DFT results

[vdW-DF-cx] Ag2SrGeS2Se2 (No. 1), -3% biaxial strain in the (010) plane: computed direct gap Eg,dir = 0.338 eV